hcp Al (P63/mmc), substitutional Ge impurity (Ge_Al), 1.39% Ge substitution / r2SCAN+D3(BJ)-ATM (remark: doubtful) / density of states within about 0.4 eV of the Fermi level 0.456 states/eV per atom
ordered Ge0.2Si0.8 (I-4m2), substitutional P impurity at the Ge site (P_Ge), substituted fraction x = 1/10 / HSE06 / theoretical widest gap near the Fermi level 0.997 eV / theoretical gap between filled and empty levels 0.000 eV; vs experiment: Ge0.2Si0.8 (alloy, amorphous): optical gap = 1.62 eV (film, hydrogenated (a-Si1-xGex:H), glow discharge)
hexagonal HgO, substitutional Ti impurity at the Hg site (Ti_Hg), substituted fraction x = 1/12 / r2SCAN+rVV10 / substitution energy -6.28 eV
CaH2F4(010) (Fddd), film thickness 7.5 Å / PET-MAD-S 1.6 (machine-learned potential) / surface energy 0.50 J/m²
AlB2-type ScB2 (P6/mmm), substitutional N impurity at the B site (N_B), substituted fraction x = 1/16 / r2SCAN / substitution energy 0.73 eV
Rh3Si (I4/mcm) / r2SCAN / density of states within about 0.2 eV of the Fermi level 0.814 states/eV per atom
Co4Sb4TeS3 (P1) / MACE-MPA-0 (machine-learned potential) / bulk modulus 103 GPa
Pd8Al7Ga (Fd-3m), far pair / HSE06 / density of states within about 0.4 eV of the Fermi level 0.283 states/eV per atom
Y3Rh2AgIn3 (P-62m) / optB88-vdW (remark: doubtful: it includes the strain energy of another functional's geometry) / formation energy -0.64 eV per atom
CaRh2GaGe (I4mm) / r2SCAN / theoretical band gap 0.00 eV
PtIn2 (Fm-3m), substitutional Mo impurity at the Pt site (Mo_Pt), substituted fraction x = 1/8 / r2SCAN (remark: doubtful) / substitution energy 3.63 eV
ZrCo6Ge6 (Immm), substitutional As impurity at the Ge site (As_Ge) (site 3 of 3), substituted fraction x = 1/12 / PBEsol / substitution energy 0.12 eV
Ti4As3 (I-43d), Ga substituting for As, 1 in 12 / r2SCAN / substitution energy 1.03 eV
TaSn2 (Fddd) / LDA (remark: doubtful: it includes the strain energy of another functional's geometry) / formation energy -0.06 eV per atom
MnCO3(001) (P2/c), film thickness 11.6 Å / HSE06 (remark: not the ground state) / surface energy 0.41 J/m²
MgAg2Cu, (110) film, about 11 Å thick, with Au for the outermost Ag / PBEsol / work function 4.37 eV